DFT results

We ran HSE on orthorhombic Ga2BAs2Sb in Imm2 and found that its calculated minimum direct energy gap is 1.741 eV.
We ran LDA on a neutral gold vacancy (VAu) (site 2 of 3) in monoclinic Au5In in P2/m (36 atoms per supercell) and found that its electronic DOS in a window of about ±0.4 eV centered on the Fermi energy is 0.307 states/eV per atom.
We ran WC on the (001) surface of PdHg in P213 (7.8 Å film) (remark: doubtful: it includes the strain energy of another functional's geometry) and found that its surface energy is 1.2 J/m².
When Co3Ge4 in C2/m is calculated with r²SCAN, the mean interatomic distance between germanium and its 5 nearest neighbouring atoms is 2.418 Å.
We ran GGA-PBEsol on hexagonal MnGe in P6/mmm and found that its magnetic moment is 0.9 μB/atom. Experimentally, MnGe (B20, P213) has a saturation moment per atom of 0.95 μB (in a saturating field, 5 K, approximate; field-induced technical saturation above about 13 T, helimagnet, magnetization curves).
We ran HSE on rhombohedral Ti2Nb2C3N(11-20) in R-3m (film thickness 4.6 Å) and found that its calculated bandgap energy is 0.0 eV.
When tetragonal Sr2Au4ZnAl3 in P-4m2 is calculated with r²SCAN, the electronic DOS in a window of about ±0.4 eV centered on the Fermi energy is 0.468 states/eV per atom.
We ran HISS on the (010) surface of Au7Zn2Ga2 in Imm2 (6.2 Å film) and found that its calculated bandgap energy is 0.0 eV.
When a neutral scandium vacancy (VSc) in Cu3Au-type Sc3In (Sc-rich limit, 32-atom supercell) is calculated with LDA (remark: doubtful: it includes the strain energy of another functional's geometry), the formation energy E_f is 1.6 eV.
We ran r²SCAN on tetragonal LaZn3Al(100) in I4mm (film thickness 8.6 Å) and found that its workfunction is 3.6 eV.
When calcium on the yttrium site (CaY) in tetragonal LaYPd6 in P4/mmm (sublattice concentration 1/4) is calculated with r²SCAN (remark: doubtful), the substitution energy is 1.5 eV.
When rhombohedral Sc4Zn3Si(10-10) in R-3m (film thickness 6.7 Å) is calculated with HSE (remark: doubtful: it includes the strain energy of another functional's geometry), the surface energy is 1.5 J/m².